corundum-type Ti2O3 (R-3c), (0001) slab, t_film = 4.7 Å by CHGNet 0.3.0 (machine-learned potential) -> surface energy 0.81 J/m²
orthorhombic Ti2ZrN3 (Immm), (001) slab, t_film = 4.6 Å by DFT-PBE -> surface energy 2.88 J/m²
orthorhombic CSi2 (Imm2), (100) slab, t_film = 4.8 Å by non-SCC DFTB (tight binding) -> surface energy 1.70 J/m²
orthorhombic PtRhO4 (Cmmm), (010) slab, t_film = 9.6 Å by SevenNet-0 (machine-learned potential) -> surface energy 0.78 J/m²